DFT results

With r²SCAN, we obtain for the nitrogen-on-oxygen substitutional defect in amorphous indium-gallium-zinc oxide (In:Ga:Zn molar ratio of 3:1:1) (charge state -1, nitride ion, bond lengths N–Ga 1.86 Å and N–In 2.14, 2.18 and 2.21 Å) (remark: a learned potential made the glass) an ω_max of the defect (harmonic, host fixed) of 661 cm^-1 and a Bader charge q_Bader of that N of -1.58 e.

Calculations on a Ga atom (neighbours O at 1.82, 1.83 and 1.91 Å; nearest metal Ga at 2.81 Å; 2.03 Å from the defect) with the most spin in its sphere at an O vacancy (charge +1; the missing O was bonded to 1 In, 1 Ga and 1 Zn; nearest metals Ga at 2.0 Å, Zn at 2.2 Å, In at 2.3 Å, In at 2.9 Å and Zn at 3.2 Å) in amorphous indium gallium zinc oxide with an atomic ratio of In:Ga:Zn = 2:1:3 with HSE06 on r2SCAN geometries (remark: not checked against measurements; a learned potential made the glass; this method's Ga and In couplings were 30 to 70% too small in two measured radicals; the isotropic part lacks core polarization; this form is never the stable one in HSE06) yield an a_iso for ⁶⁹Ga of 1544 MHz, a smallest-magnitude principal value of the ⁶⁹Ga hyperfine tensor of 1479 MHz, a principal ⁶⁹Ga hyperfine coupling constant of intermediate magnitude of 1481 MHz and a ⁶⁹Ga HFC tensor principal value of greatest magnitude of 1672 MHz.

With DLPNO-CCSD(T)/CBS//B3LYP-D4 plus ωB97M-V/SMD solvation, we obtain for the breaking of the Si-N bond by F⁻(aq) in silicon nitride modeled as the cluster Si(NH2)2F-NHSiH3 (extra explicit waters: 3, etchant: 1 M, mechanism: associative) (remark: this method missed its lab check; ωB97M-V's Si-N barriers are far below those from measured etch rates) a largest free energy barrier at 25 °C measured from the reactants or any preceding minimum of 79.0 kJ mol⁻¹ and a per-bond log10 TST rate (rate in s⁻¹) for 1 M etchant at T = 25 °C of -1.0.

Calculations on the gas-phase dissociative electron attachment e⁻ + SiH3(iPr) → SiH3⁻ + iPr with CCSD(T)//ωB97X-D3(BJ) (remark: not checked against measurements) yield a 0 K thermochemical threshold energy of 2.06 eV.

Calculations on the reaction SiH2Cl2(g) + H* → SiHCl2* + H2(g) (exchange with a surface group; the two bonds swap partners) at a surface Ge atom on H-covered Ge(110) (1.36 nm² simulation cell) with r2SCAN+rVV10 (remark: not checked against measurements) yield a transition-state energy relative to the adsorbed state of 2.12 eV, an E_TS − E(separated reactants) of 1.89 eV, an E_a,rev (from adsorbed products) of 2.28 eV and an overall reaction barrier, maximum energy rise from any state to a subsequent state, including product desorption of 2.12 eV.

With r2SCAN + dilute-defect thermodynamics, we obtain for Al3Sc (space group Pm-3m) (0.2 at.% excess Sc) (remark: this method missed its lab check on diffusion in compounds) a Q_eff (E_f + E_m) for diffusion via Al vacancies at 300 °C of 1.87 eV, an apparent diffusion activation energy at 300 °C, Al antisite–vacancy complex mechanism, formation plus migration of 9.78 eV, an apparent diffusion activation energy at 300 °C, Sc antisite–vacancy complex mechanism, formation plus migration of 1.93 eV and an effective activation energy for diffusion via the Sc interstitial at 300 °C (formation + migration) of 3.73 eV.

Calculations on TiI4 on O-precovered Ru(0001) (quarter monolayer, hcp hollows, 2×2 periodicity) (0.99 intact molecules per nm²) with rev-vdW-DF2 (remark: not checked against measurements; partly dissociated, with a bond stretched by over 18%; at best metastable, as a reacted form is lower in r2SCAN+rVV10; a bond of the surface opens) yield an electronic adsorption energy ΔE_ads, exothermic negative of -4.34 eV.

Calculations on the initial uptake of tricarbonyl(trimethylenemethane)ruthenium after the inhibitor 3-hexyne (100 Pa; a full layer wherever it stays) on bare Ru(0001) versus methylated amorphous SiO2 (a model of SiOCH), with 2.8 Si-CH3 and 1.4 OH per nm² (precursor at 10 Pa) with transition-state theory on optB88-vdW//r2SCAN+rVV10 (no better than guessing on published processes) (remark: r2SCAN+rVV10 missed its lab check on sticking probabilities; first steps on ideal surfaces, not a film's selectivity; one patch of a glass that a learned potential made; the slab may have a lower form; this approach missed its lab check on selectivity; uptake on Ru(0001) is rough; uptake on SiOCH may be too low) yield a log10 of the ratio of the uptake rate on Ru(0001) to that on SiOCH at 150 °C of -13.7.

With ωB97M-V//ωB97X-D3(BJ), we obtain for the gas-phase dissociation WF5(SMe)⁺ → WF4(SMe) + F⁺ (remark: not checked against measurements) a D(0 K) of 12.10 eV.

With optB86b-vdW, we obtain for a bilayer of α-In2Se3 (fourfold side down) on α-In2Se3 (fourfold side up) midway between AcBbA BcCaB and AcBbA CaAbC stacking (at +4% biaxial strain, sites lettered from the bottom, anions in capitals) (remark: not checked against measurements; sensitive to the choice of valence shells) a stacking energy relative to AcBbA BcCaB of 28.28 meV per unit cell and an interlayer spacing d (between the facing atomic planes) of 3.100 Å.

Calculations on the (V_Ga–H_i) defect complex in CuAu-I ordered In0.5Ga0.5As (In and Ga in alternate (001) planes (the real alloy is mostly random), charge -2, atom: Ga with 4 As at 2.42 to 2.52 Å, 4.1 Å from the defect) with r2SCAN ΔSCF (remark: such values missed their lab check, which had only other elements; one k-point can split like atoms by about 0.3 eV) yield a Ga 2p binding energy shift with respect to the pristine bulk of -0.60 eV, an initial-state contribution to the Ga 2p core-level shift relative to the perfect crystal of -0.59 eV and a ΔE_B(Ga 2p) due to final-state effects (vs. the pristine host) of -0.01 eV.

With r2SCAN-D4//ωB97X-D3(BJ), we obtain for the gas-phase dissociative ionization e⁻ + Zr(MeCp)(OMe) → Zr(OMe) + MeCp⁺ + 2 e⁻ (remark: not checked against measurements; a ground state's spin is unsure) a 0 K thermochemical threshold energy of 12.32 eV.